one-shot HSE06 on r2SCAN+rVV10 orbitals and geometries gives a free-standing (100) film of 6 cation layers cut from antipolar orthorhombic (Pbca) ZrO2 (indexed on a 10.1 × 5.3 × 5.1 Å cell, with 2 × (O added as a peroxide) on each face per 27 Å² cell) (remark: not checked against measurements; the k-mesh can miss a band edge) an average ionization potential of the two surfaces of 8.73 eV, an Eea averaged over the two sides of 4.56 eV and a calculated energy gap (counting any surface states) of 4.2 eV. one-shot HSE06 on r2SCAN+rVV10 orbitals and geometries predicts that an unsupported 2-cation-layer Hf0.5Zr0.5O2 (-111) slab cleaved from the monoclinic P21/c phase (Hf and Zr ordered on alternating planes, unpassivated) (remark: not checked against measurements; the k-mesh can miss a band edge) has an ionization energy of the surface with the higher vacuum level of 7.55 eV, an ionisation potential referenced to the lower of the two faces' vacuum levels of 7.50 eV, an electron affinity (EA) at the higher-vacuum-level face of 2.09 eV, an electron affinity (EA) on the lower-vacuum-level side of 2.04 eV and a calculated energy gap (counting any surface states) of 5.5 eV. one-shot HSE06 on r2SCAN+rVV10 orbitals and geometries gives an unsupported 8-cation-layer HfO2 (011) slab cleaved from the monoclinic P21/c phase (1×2 surface cell, no adsorbates) (remark: not checked against measurements; the k-mesh can miss a band edge) an average ionization potential of the two surfaces of 7.11 eV, an Eea averaged over the two sides of 1.60 eV and a calculated energy gap (counting any surface states) of 5.5 eV.